DFT results

An O atom (bonded to 3 Ga; 2.29 Å from the defect) at an O vacancy holding one H (charge +1; as H on metal; the missing O was bonded to 3 Ga; nearest metals Ga at 1.8 Å, Ga at 1.9 Å, Ga at 2.4 Å, Ga at 3.3 Å and Ga at 3.6 Å) in glassy Ga₂O₃ was studied in r²SCAN (remark: not checked against measurements; a learned potential made the glass; without the cell's charged background, about 0.2 eV higher per unit of positive charge; with the core hole its sign may differ), where its initial-state O 1s core-level binding energy shift relative to the O average in the defect-free film equals 0.60 eV and its ΔEB(O 1s, initial state) with respect to the same site in the defect-free cell equals 0.75 eV.
Ga-site P in GaAs (gallium arsenide) (+1 charge state with 1 unpaired e⁻) was studied in r²SCAN, where its on-site force constant of P along the softest direction equals 7.6 eV/Å², its intermediate principal value of the onsite force-constant tensor Φii of the phosphorus atom equals 7.6 eV/Å² and its on-site force constant of P along the stiffest direction equals 8.8 eV/Å².
aqueous [WO2(C2HO4)(C2H2O4)(OH)(H2O)] (octahedral, singlet, ligand bound by 2 carboxyl O, protonated at carboxyl O ×3; ligand, in any protonation state: oxalate) was studied in ωB97M-V/SMD//B3LYP-D4 with 12 explicit outer waters (remark: a species may have a lower form), where its combined IAO charge of all outer-sphere H2O molecules equals 0.29 e.
Within r2SCAN+rVV10, WF₆ on H-covered Co(0001) (θ_H = 1 ML, fcc hollows) (non-dissociative adsorption, θ = 1.19 nm⁻²) is found to have a min. nonbonded d(F···Co), F in adsorbate, Co in surface of 3.30 Å and a largest change in W-F bond length on adsorption of 0.014 Å.
Hf-site Ir in monoclinic hafnium oxide [No. 14] (μ_tot(q = -4) = 1 μB, μ_tot(q = -5) = 0 μB, q = -5 in a metastable atomic configuration) was studied in r²SCAN (remark: one charge is never the lowest (negative U); an unsure charge correction; the host also self-traps holes; such values missed their lab check), where its photoluminescence linewidth at 0 K for recombination of a valence-band hole with the defect in charge state -5 equals 0.49 eV.
Within r2SCAN on PBEsol geometries, randomly placed Si atoms on Hf sites in HfSi₂ (hafnium disilicide) [No. 63] (defect-to-lattice-site ratio 5.9:100, corresponding to 18% of the hafnium positions) (remark: many defects may have changed form on relaxing) is found to have a Fermi-level DOS per atom of 0.21 states/(eV atom).
A free-standing 0.63 nm diameter [2-1-10] nanowire of Os [P63/mmc] (6 atoms per repeat) was studied in RPBE on rescaled r2SCAN geometries, where its Fermi-level DOS per atom equals 1.31 states/(eV atom).
As-site H in AlAs (aluminum arsenide) (neutral charge state, relaxed off-site H, interstitial-vacancy-like configuration) was studied in PBEsol (partly with r2SCAN force constants) + T-matrix and Boltzmann transport (remark: the same calculation in r2SCAN missed its lab check), where its critical defect concentration for a 10% drop in κL at room temperature equals 2.3e+18 cm⁻³ and its critical defect concentration for a 50% drop in κL at room temperature equals 3.2e+19 cm⁻³.
The removal of one surface atom as PtCl2(g) on platinum (110) surface, bare before adsorption, with 2.3 × 10¹⁴ Cl atoms/cm² adsorbed (in-plane supercell area: 0.87 nm2) was studied in rev-vdW-DF2//r2SCAN+rVV10 (remark: not checked against measurements; an upper bound; its electronic state is in doubt; r2SCAN+rVV10's magnetism here may be an artefact), where its lowest removal energy found among the sites, with any ligands supplied by the surface equals 5.04 eV.
Within HSE06 on r2SCAN geometries, a Zn atom (bonded to 4 O; to 5 O without the defect; 1.99 Å from the defect) at an O vacancy holding two H (charge +2; as one H on metal and a hydroxyl; the missing O was bonded to 2 In, 1 Ga and 1 Zn; nearest metals Zn at 2.0 Å, Ga at 2.1 Å, In at 2.5 Å, In at 2.9 Å and Ga at 3.2 Å) in amorphous oxide with a metal composition of In:Ga:Zn = 1:2:1 (remark: such values missed their lab check; a learned potential made the glass) is found to have a nuclear quadrupole coupling constant C_Q of ⁶⁷Zn of -14.9 MHz.
Within ωB97M-V/SMD//B3LYP-D4 with 12 explicit outer waters, the acid dissociation equilibrium C₂H₄N₄ ⇌ H⁺ + C₂H₃N₄⁻ in aqueous solution (ligand, in any protonation state: 3-amino-1,2,4-triazole) (remark: the method's mean absolute error on like measurements is 1.1 log units) is found to have a pKa value at 25 °C of 11.1 and a standard reaction free energy ΔG° at 25 °C of 63.6 kJ/mol.
AlF* on Al/Ir-terminated IrAl(110) (periodic surface cell of 1.02 square nanometres) was studied in r2SCAN+rVV10//rev-vdW-DF2 (remark: not checked against measurements), where its average binding energy per adsorbate at 1.0 per nm², with negative meaning bound equals -3.79 eV, its average binding energy per adsorbate at 3.9 per nm², with negative meaning bound equals -3.74 eV, its average binding energy per adsorbate at 5.9 per nm², with negative meaning bound equals -3.76 eV, its average binding energy per adsorbate at 7.8 per nm², with negative meaning bound equals -3.63 eV, its average binding energy per adsorbate at 9.8 per nm², with negative meaning bound equals -3.54 eV and its average binding energy per adsorbate at 10.8 per nm², with negative meaning bound equals -3.39 eV.